Computed values

diffusion of Zn along the (10-13)[1-210] symmetric tilt GB in hcp Ru by GGA-PBEsol (remark: the same calculation in r2SCAN missed its lab check) → total activation energy for diffusion along [1-210] 3.30 eV, total activation energy for diffusion along [30-3-2] 5.18 eV, minimum activation energy over directions, referenced to bulk diffusion -1.69 eV, activation energy in the easiest direction minus the bulk value, plus the segregation energy -2.36 eV